At the transition-state theory on optB88-vdW//r2SCAN+rVV10 level, SiH2I2 adsorbed on a full inhibitor layer of butanethiol (bound by BuSH → C4H9S* + ½ H2; 6.1 per nm²) on clean copper (111) surface (cell footprint 1.48 nm², gas pressure set to 10 Pa) (remark: not checked against measurements; with estimated vibrations) shows a lg θ_eq for molecular adsorption at 400 °C, with no reactions considered of -10.6.
At the DD-r2SCAN level, an Al-on-Si substitution (Al_Si) in quartz (SiO2) (space group P3221) (most favourable atomic arrangement for each defect charge) (remark: not checked against measurements) shows a (+/0) CTL above the VBM of 1.84 eV, a shift per unit pressure of the (+1/0) defect level measured from the valence band edge, E_T − E_V of 19 meV/GPa and a pressure coefficient of E_C − ε(+1/0) of 110 meV/GPa.
At the r2SCAN+rVV10 level, the reaction O-H* + HfCl4 → O-HfCl3* + HCl at a full inhibitor layer of butylamine (bound by BuNH2 + OH* → C4H10N* + H2O; 4.2 per nm²), less one molecule per cell, on OH-terminated amorphous HfO2 (6.7 OH nm⁻²) (in-plane cell area 1.19 nm²) (remark: an unconfirmed saddle; one patch of a glass that a learned potential made) shows a d_TS(H–Cl), reacting atoms of 1.30 angstrom, a d_TS(Hf–O), reacting atoms of 1.98 angstrom, a d_TS(O–H), reacting atoms of 2.09 angstrom and a d_TS(Hf–Cl), reacting atoms of 2.86 angstrom.
According to r2SCAN+rVV10, the band of the C-H stretch of CH2 bonded to C and N (the higher in wavenumber of 2 such; 2 modes per cell) at the reacting site after the step Hf(NEtMe)4 → Hf(NEtMe)3* + NEtMe* on clean p(2×2)-reconstructed Si(100) surface with asymmetric dimers (1.2 nm² per periodic cell) (remark: the product may have lower forms) has an average length of the stretching bonds of 1.097 angstrom, an interatomic force constant along the bond axis, from the Cartesian Hessian of 28.5 eV/Å² and a weight of the assigned motion in the band of 79 %.